Simulation summary

Calculations on Au5Ag3V2 (Amm2) with AM05 (remark: doubtful: it includes the strain energy of another functional's geometry) yield an energy of mixing ΔE_mix (reference states: VAu4 and VAg4, both in space group I4/mmm) of 19.77 meV/atom.
With BEEF-vdW, we obtain for Au3Ag5V2 (Amm2) (remark: doubtful: the cell and its end members may not have kept one structure) an energy of mixing ΔE_mix (reference states: VAu4 and VAg4, both in space group I4/mmm) of -16.83 meV/atom.